Compound	Symmetry	Case	Functional	Work function φ [eV]
In₅Ti₂Zr (100) surface	I4/mmm	slab thickness = 4.3 Å	LDA	4.2